Calculations on MgGa2TeO6 in C2/c with r2SCAN meta-GGA yield an electron Frohlich coupling of 2.76, an electron polaron binding of 194 meV and a mean longitudinal polar phonon of 68 meV.

Calculations on Li$_{2}$BaSiSe$_{4}$ in I$\bar{4}$2m (at 300 K) with r²SCAN+rVV10 yield a lattice thermal conductivity (a) of 3.1 W/(m K), a lattice thermal conductivity (b) of 3.1 W/(m K) and a lattice thermal conductivity (c) of 2.7 W/(m K).

With r2SCAN meta-GGA, we obtain for NaYSiS$_{4}$ in P2$_{1}$ (at 300 K) a lattice thermal conductivity within one 100 nm grain (a) of 0.91 W/(m K), a lattice thermal conductivity within one 100 nm grain (b) of 0.76 W/(m K) and a lattice thermal conductivity within one 100 nm grain (c) of 0.42 W/(m K).

Calculations on K$_{2}$Sn$_{2}$Se$_{5}$ (potassium tin selenide) in C2/c (at 300 K) with r²SCAN+rVV10 yield a lattice thermal conductivity within one 100 nm grain (a) of 0.56 W/(m K), a lattice thermal conductivity within one 100 nm grain (b) of 0.41 W/(m K) and a lattice thermal conductivity within one 100 nm grain (c) of 0.64 W/(m K).

Calculations on La3CuSnSe7 in P63 with r2SCAN meta-GGA yield a Frohlich mass (hole) of 1.0 m_e and a Frohlich mass (electron) of 0.74 m_e.

With r2SCAN meta-GGA, we obtain for L12 Fe$_{3}$Ge (at 300 K) a frequency below which heat is carried (50%) of 148 cm-1 and a frequency below which heat is carried (90%) of 224 cm-1.

With r2SCAN meta-GGA, we obtain for LaRu$_{2}$As$_{2}$ (lanthanum ruthenium arsenide) in I4/mmm a highest phonon frequency of 281 cm-1, a mean phonon frequency of 162 cm-1, a Debye temperature of the mean phonon frequency of 312 K, a widest phonon gap of 31 cm-1, a zero point energy of 30.2 meV/atom and an isochoric specific heat at 298 K of 0.239 J/(g K).

Calculations on Fe$_{3}$AlSi$_{2}$ (iron aluminum silicide) in P4/mmm with r2SCAN meta-GGA yield a plasma energy of 4.9 eV, a root mean square Fermi speed of 0.41 ×10⁶ m/s, a coupling weighted logarithmic mean phonon energy of 32 meV, a coupling weighted root mean square phonon energy of 35 meV, a lambda times mean square phonon energy of 250 meV² and a phonon energy below which half of lambda lies of 32 meV.

Calculations on SrVO3 in P-1 (at 300 K) with r²SCAN+U yield a lattice thermal conductivity (a) of 3.2 W/(m K), a lattice thermal conductivity (b) of 2.3 W/(m K) and a lattice thermal conductivity (c) of 2.2 W/(m K).

With HSE06 + spin-orbit coupling, we obtain for electrons in WMo2Se2S4 in P3m1 a Seebeck coefficient at 600 K (doping 1e+18 per cm³) of -548 μV/K, a Seebeck coefficient at 600 K (doping 1e+19 per cm³) of -350 μV/K, a Seebeck coefficient at 600 K (doping 1e+20 per cm³) of -155 μV/K and a Seebeck coefficient at 600 K (doping 1e+21 per cm³) of -70 μV/K.

Calculations on electrons as charge carriers in MgZn$_{3}$F$_{8}$ (magnesium zinc fluoride) in Cm with r²SCAN + spin-orbit coupling yield a Seebeck coefficient at 300 K (doping 1e+18 per cm³) of -411 μV/K, a Seebeck coefficient at 300 K (doping 1e+19 per cm³) of -220 μV/K and a Seebeck coefficient at 300 K (doping 1e+20 per cm³) of -72 μV/K.

Calculations on Zr3WN6 in Cmc21 with r2SCAN meta-GGA (remark: signs depend on the cell's orientation) yield a second-harmonic coefficient (d33) of -30.9 pm/V, a second-harmonic coefficient (d32) of 26.7 pm/V and a second-harmonic coefficient (d31) of 13.9 pm/V.

With r²SCAN + spin-orbit coupling, we obtain for electrons as charge carriers in Sc$_{4}$GeTe$_{4}$ in C2/m (remark: The undoped crystal's own electrons and holes change the coefficient by 10 μV/K or more up to 10²¹ per cm³ at 300 K, up to 10²¹ at 600 K and up to 10²¹ at 900 K, and the second set's often at heavier doping and lower temperature too. Those values hang on the overlap, and on giving electrons and holes the same relaxation time. r2SCAN can close a real gap. HSE06 gives these bands no gap) a Seebeck coefficient at 900 K (doping 1e+18 per cm³) of -34 μV/K, a Seebeck coefficient at 900 K (doping 1e+19 per cm³) of -35 μV/K, a Seebeck coefficient at 900 K (doping 1e+20 per cm³) of -40 μV/K and a Seebeck coefficient at 900 K (doping 1e+21 per cm³) of -49 μV/K.

Calculations on ilmenite-type CdGeO$_{3}$ with r2SCAN meta-GGA yield a rms displacement at 298 K (Cd, c) of 0.082 Å, a rms displacement at 298 K (Cd, perpendicular to c) of 0.078 Å, a rms displacement at 298 K (Ge, c) of 0.069 Å, a rms displacement at 298 K (Ge, perpendicular to c) of 0.059 Å, a rms displacement at 298 K (O, c) of 0.081 Å and a rms displacement at 298 K (O, perpendicular to c) of 0.074 Å.

With r2SCAN meta-GGA, we obtain for CdZnO$_{2}$ (cadmium zinc oxide) in Cmc2$_{1}$ an electronic permittivity of 5.99, an ionic permittivity of 6.69, a refractive index of 2.45, a birefringence of 0.093, a reflectance below the gap of 0.176 and an electronic polarisability of 7.69 Å³ per formula unit.

With r2SCAN meta-GGA, we obtain for the Nb 3d level in BaNb$_{4}$O$_{6}$ (barium niobium oxide) in P4/mmm (reference: niobium, in space group 229) a binding energy from the Fermi level of 204.16 eV, a binding energy shift of 1.86 eV, an initial state part of the shift of 1.81 eV and a screening part of the shift of 0.05 eV.